[GGA-PBEsol] CsK2CdF5 (space group Immm, No. 71): formation energy per atom = -2.6 eV/atom
[GGA-PBEsol] Ti3Al (space group I4/mmm, No. 139): formation energy per atom = -0.3 eV/atom; vs observed: Ti3Al (ε): formation enthalpy = -110 kJ/mol
[optB86b-vdW] Y4Fe4InGa (space group C2/m, No. 12) (remark: doubtful: it includes the strain energy of another functional's geometry): formation energy per atom = -0.3 eV/atom
[MACE-MPA-0 (machine-learned potential)] PdCu3 (space group P6_3/mmc, No. 194): formation energy per atom = -0.1 eV/atom
[SevenNet-0 (machine-learned potential)] Zr2Ni3CuGa2 (space group P3m1, No. 156): formation energy per atom = -0.5 eV/atom
[GGA-PBEsol] Ti5Ru4Rh (space group P4/mmm, No. 123): formation energy per atom = -0.8 eV/atom
[MACE-MPA-0 (machine-learned potential)] thortveitite-type In2Ge2O7 (space group C2/m): formation energy per atom = -1.8 eV/atom
[GGA-PBEsol] In8AlGaP6Sb4 (space group C2, No. 5) (remark: doubtful: it relaxed to a cell whose proportions differ from the given one's by over 8%): formation energy per atom = -0.1 eV/atom